Calculated properties

The etch step (*Ge)2(*GeBr)GeBr + Br(g) → Ge-Br-Ge, with the radical bridging the two atoms whose bond has parted (Br• breaking the Ge-Ge dimer bond) on Ge(100)-(2×1) surface with every surface dimer terminated by one Br per atom (1.28 nm² cell) was studied in r2SCAN+rVV10 (remark: the saddle may be that of another motion; without the halogen atom's spin-orbit coupling), where its zero-point correction to the apparent activation barrier, measured from the separated reactants equals 0.01 eV. An ordered monolayer of the alkyne C10H18 (C-H* + R-C≡CH → C-CH=CHR*, R = octyl) on diamond(111), with one H on each top C atom (5.21 molecules per nm², 2 per cell) was studied in BEEF-vdW on rev-vdW-DF2 geometries (remark: this kind of calculation missed its lab check; such changes were mostly too negative), where its coating-induced work function change Δφ from the vacuum level shift under flat-band conditions equals -0.38 eV. gaseous Fe(CO)3 (name: tricarbonyliron) was studied in binary-encounter-Bethe (BEB) theory on G0W0 levels//ωB97X-D3(BJ) (remark: not checked against measurements), where its total electron-impact ionization cross section Q_ion(50 eV) equals 11.9 Å², its total electron-impact ionization cross section Q_ion(70 eV) equals 13.3 Å², its total electron-impact ionization cross section Q_ion(100 eV) equals 13.7 Å², its total electron-impact ionization cross section Q_ion(200 eV) equals 12.1 Å², its total electron-impact ionization cross section Q_ion(500 eV) equals 7.81 Å² and its total electron-impact ionization cross section Q_ion(1000 eV) equals 4.95 Å². Within ωB97M-V/SMD//B3LYP-D4, Si-N cleavage by F⁻(aq) + NH4⁺(aq) in Si(NH2)(OH)2-NH2 (SiN cluster model) (3 further explicit waters, etchant at 1 mol/L, its parts already together, associative path) (remark: this method missed its lab check; ωB97M-V's Si-N barriers are far below those from measured etch rates) is found to have an in vacuo electronic energy contribution to the free energy of activation at 25 °C of -44.5 kJ/mol, a continuum solvation correction ΔΔG_solv to the free-energy barrier at 25 °C of 17.4 kJ/mol, a zero-point energy contribution to the Gibbs free energy of activation at 25 °C of 13.9 kJ/mol, a thermal enthalpy term ΔH‡_therm of the Gibbs energy of activation at 25 °C of -2.8 kJ/mol and an entropic contribution (−TΔS‡) to the Gibbs free energy of activation at 25 °C of 56.8 kJ/mol. Within r2SCAN, a vacancy on the Si site near the interface of the HfO2/SiO2 layers on Si(110) (0.6 Å into the Si from interface 4, the lower (110) face of Si against SiO2, at a site bonded to 1 O + 3 Si) (remark: one site in one model; one charge is only metastable; the defect moves or rebonds away from this site; includes a wider rearrangement of the stack; not converged with the cell's size; the same calculation in HSE06 missed its lab check) is found to have a (+2/0) charge transition level above the Si VBM of -0.22 eV, a (+1/0) charge transition level above the Si VBM of -0.50 eV, a (0/-2) charge transition level above the Si VBM of 1.17 eV and a (-1/-2) charge transition level above the Si VBM of 0.92 eV. Zr(OH)F3 + H2O → Zr(OH)2F2 + HF (gas-phase protonolysis) was studied in transition-state theory with Eckart tunneling on r2SCAN-D4//ωB97X-D3(BJ) (remark: the same calculation in ωB97M-V missed its lab check on rates), where its log10 of the high-pressure-limit rate constant (cm³ molecule⁻¹ s⁻¹) at 100 °C equals -16.2, its log10 of the high-pressure-limit rate constant (cm³ molecule⁻¹ s⁻¹) at 200 °C equals -14.7, its log10 of the high-pressure-limit rate constant (cm³ molecule⁻¹ s⁻¹) at 300 °C equals -13.8 and its log10 of the high-pressure-limit rate constant (cm³ molecule⁻¹ s⁻¹) at 400 °C equals -13.4. the dissociation of adsorbed CoCl2 into adsorbed CoCl and Cl on Al/Co-terminated CoAl(110) at a preadsorbed Co coverage of 17.6 nm⁻² (0.91 nm² cell) was studied in harmonic transition-state theory on optB88-vdW//rev-vdW-DF2 (remark: the same calculation in rev-vdW-DF2 missed its lab check on clean surfaces' barriers; the barrier may be too high, as the path starts above the reactants' lowest state), where its log10 of the reactive sticking probability at 300 °C equals 0.0. Within DD-PBE0 on HSE06 geometries, the Al_Y defect in cubic Y2O3 [Ia-3] (charge -1, spin 1/2, on the Y site with 6 O at a mean 2.28 Å, about C1 symmetry, nucleus: O with 4 Y at 2.21 to 2.37 Å, 2.37 Å from the atom with the most spin) is found to have a ¹⁷O hyperfine coupling (A_xx + A_yy + A_zz)/3 of -16.4 MHz, an anisotropic ¹⁷O hyperfine coupling constant b (A∥ = a + 2b) of -2.86 MHz, an oxygen-17 quadrupole coupling constant (QCC) of -0.85 MHz and a spin density integrated over the atom's Voronoi cell of 0.057 electrons. Within HSE06, an O atom (bonded to 2 Al at 1.78 to 1.82 Å and 1 Zn at 1.88 Å; bonded to the added Al; 1.2 Å into the amorphous HfO2 from the interface) at an O vacancy with 2 Al in place of 2 Hf beside it (charge 0; 1.1 Å into the amorphous HfO2 from the interface) in a stack of bilayer of a-HfO2 on top of a-In3GaZn2O8 (remark: one small model of the interface; includes a wider rearrangement of the stack; atoms move off their sites) is found to have an IAO atomic charge of oxygen in the electronic ground state of -1.06 e. The Au_Ti defect in rutile (TiO2) (net spin 1 μB at charge 0 and 0 μB at charge -1, in a metastable form at charge 0 and -1) was studied in DD-r2SCAN + one-dimensional multiphonon theory with HSE06 coupling (remark: one charge is never the lowest (negative U); depends on the cell's size; a lower state was found; such values missed their lab check badly, and real capture can be far faster), where its σ_n (direct multiphonon, 300 K, q = 0) equals 1.4e-18 cm². The reaction Si-Si + HCl → Si-Cl + H-Si of one molecule with one Si-Si bond in SiOₓ glass (x = 1.5, simulated as Si44O66) (at one 2.33 Å bond picked as typical, with the attacked Si bonded to 3 O and 1 Si, and the leaving Si to 1 O and 3 Si at angles of 104°, 108° and 114° to the bond) was studied in r2SCAN+rVV10 (remark: the glass is a bond-switching model), where its zero-point contribution to the precursor-state energy (referenced to the gas-phase molecule and pristine glass) equals 0.04 eV and its change in zero-point energy on reaction (from the free molecule and the empty glass) equals 0.09 eV. an O vacancy holding one H in amorphous In-Ti oxide (In:Ti = 5:1) (mean over sites) was studied in DD-PBE0 (remark: a learned potential made the glass; not checked against measurements; single trapped electrons weren't searched, and may be lower in hybrids; some of its traps are shallow in r2SCAN, and may ionise in a larger cell; leaves out sites that trap nothing; at some sites another trap is over 1 eV lower), where its E_CBM - E(1+/1-) equals -0.47 eV and its +1/-1 defect level depth below the conduction band edge (positive = below E_C), after any hop to a lower-energy site in each charge state equals -0.56 eV. Within r2SCAN with semicore states, an O atom (bonded to 2 In and 1 Ga at 1.95 to 2.08 Å) in a-InGaO (In:Ga = 3:1) (defect-free, quenched sample 5) (remark: such values missed their lab check; a learned potential made the glass) is found to have an oxygen-17 quadrupolar coupling C_Q of 5.54 MHz. the aqueous equilibrium [Zr(OH)4(H2O)2] + C6H15NO3 ⇌ [Zr(C6H12NO3)(OH)(H2O)] + 4 H2O (ligand, in any protonation state: triethanolamine) was studied in LC-ωPBE-D3(BJ)/SMD//B3LYP-D4 with no outer waters (remark: not checked against measurements, and ωB97M-V/SMD's mean absolute error on binding constants is 9.3 log units), where its log K_eq at 25 °C equals 9.5. the reactant complex of the gas-phase protolysis Ti(CH3O)3Cl + CH3OH → Ti(CH3O)4 + HCl (singlet) was studied in PW6B95-D3(BJ)//ωB97X-D3(BJ) (remark: not checked against measurements), where its relative enthalpy at 298 K (vs. separated reactants) equals -39.4 kJ/mol. Within r2SCAN+rVV10, a free-standing Hf0.5Zr0.5O2 slab (parent phase: polar orthorhombic Pca21, orientation: (111), cation layers: 6) (polar axis c, Hf and Zr in alternate planes, with 1 × (OH⁻ added on the positive face and H⁺ added on the negative face), doped with 1 Ge for Hf per 45 Å² cell, dopants in the outermost cation layer at the polarization's positive face) (remark: this method missed its lab check) is found to have a Ge segregation energy relative to the film center, negative when favorable of -0.747 eV per Ge.